Simulation summary

B1 cesium hydride was studied in DD-RSH-CAM with spin-orbit coupling, where its calculated band gap equals 4.8 eV. Experimentally, it has a band gap of 4.4 eV (at zero pressure).